monoclinic HfO2 [P21/c], interstitial O next to interstitial O, charge +2
functional: r2SCAN
Q_Hf (Bader, single atom at r = 3.9 Å from the defect centre): 2.67 e
Q_O (Bader, single atom at r = 4.0 Å from the defect centre): -1.27 e
Q_O (Bader, single atom at r = 4.2 Å from the defect centre): -1.26 e